Al2AgNaS2Te2 (C2) | DFT-HSE06 (remark: doubtful: it includes the strain energy of another functional's geometry) | enthalpy of mixing ΔH_mix from the I212121 end members AgAlSTe and NaAlSTe 0.202 meV/atom